First-principles data

Calculations on HfTi<sub>2</sub>C<sub>3</sub> (space group P-3m1, No. 164) (at 15 GPa) with AM05 yield an electronic density of states near the Fermi level (within about 0.4 eV) of 0.125 states/eV per atom.
With DFT-HSE06, we obtain for BaIrCoB<sub>2</sub> (space group I-4m2, No. 119) an electronic density of states near the Fermi level (within about 0.4 eV) of 0.173 states/eV per atom and an ω<sub>max</sub>(Γ) of the simulation cell of 824.1 cm⁻¹.
With optPBE-vdW, we obtain for paramontroseite vanadium(IV) oxide (biaxially strained by -1% in the (001) plane) an electronic density of states near the Fermi level (within about 0.4 eV) of 0.512 states/eV per atom, a spin polarisation in the vicinity of the Fermi level of 90.54 %, a maximum local spin moment of 1.030 μ_B, an E<sub>strain</sub> of 1.500 meV/atom and a ⟨σ<sub>∥</sub>⟩ (tension positive) of -2.057 GPa.
Calculations on Ti5MoN6 (space group P-62m) with optB88-vdW yield an electronic density of states near the Fermi level (within about 0.4 eV) of 0.567 states/eV per atom, a spin polarisation in the vicinity of the Fermi level of 0.86 % and a maximum local spin moment of 0.509 μ_B.
Calculations on Sr<sub>2</sub>MgCu (space group Cmmm, No. 65) with r²SCAN+D4 yield an electronic density of states near the Fermi level (within about 0.4 eV) of 0.811 states/eV per atom.
Calculations on ordered Mo<sub>0.75</sub>W<sub>0.25</sub>N (space group P-6m2, No. 187) with DFT-r2SCAN yield an electronic density of states near the Fermi level (within about 0.4 eV) of 0.516 states/eV per atom.
Calculations on Hg<sub>4</sub>SiGe<sub>3</sub>Te<sub>4</sub> (space group P3m1, No. 156) (biaxially strained by -1.5% in the (0001) plane) with r²SCAN+SOC yield an electronic density of states near the Fermi level (within about 0.4 eV) of 0.261 states/eV per atom and a ⟨σ<sub>∥</sub>⟩ (tension positive) of -0.464 GPa.
Calculations on Y<sub>6</sub>Pd<sub>2</sub>Li<sub>3</sub>Ag (space group I4mm, No. 107) with SCAN yield an electronic density of states near the Fermi level (within about 0.4 eV) of 0.788 states/eV per atom.
Calculations on La4Zr4BiPb3 (space group I4mm) with DFT-PBEsol yield an electronic density of states near the Fermi level (within about 0.4 eV) of 1.196 states/eV per atom, a polycrystalline shear modulus in the Voigt-Reuss-Hill approximation of 18.65 GPa, a polycrystalline Young's modulus (Hill) of 51.07 GPa, an ω<sub>max</sub>(Γ) of the simulation cell of 186.2 cm⁻¹, a mixing enthalpy with respect to P4/nmm LaZrBi and P4/nmm LaZrPb of -1.647 meV/atom and a Poisson's ratio (Voigt–Reuss–Hill average) of 0.369.
Calculations on antiperovskite Y<sub>3</sub>SnC with HISS yield an electronic density of states near the Fermi level (within about 0.4 eV) of 0.371 states/eV per atom.
With BEEF-vdW, we obtain for Y<sub>3</sub>ScCu<sub>4</sub>Si<sub>4</sub> (space group C2/m, No. 12) an electronic density of states near the Fermi level (within about 0.4 eV) of 0.409 states/eV per atom.
Calculations on CoSn<sub>4</sub> (space group Ccce, No. 68) with AM05 yield an electronic density of states near the Fermi level (within about 0.4 eV) of 0.440 states/eV per atom.
Calculations on CaLaAlSi (space group Amm2, No. 38) with DFT-r2SCAN yield an electronic density of states near the Fermi level (within about 0.4 eV) of 0.520 states/eV per atom and an ω<sub>max</sub>(Γ) of the simulation cell of 333.9 cm⁻¹.
With DFT-HSE06, we obtain for LaZrPb (space group P4/nmm, No. 129) an electronic density of states near the Fermi level (within about 0.4 eV) of 0.858 states/eV per atom.
With DFT-r2SCAN, we obtain for cubic perovskite BaNbO<sub>3</sub> an electronic density of states near the Fermi level (within about 0.4 eV) of 0.256 states/eV per atom.
Calculations on Ba<sub>2</sub>Pt<sub>3</sub> (space group P-3m1, No. 164) with DFT (LDA) yield an electronic density of states near the Fermi level (within about 0.4 eV) of 0.724 states/eV per atom.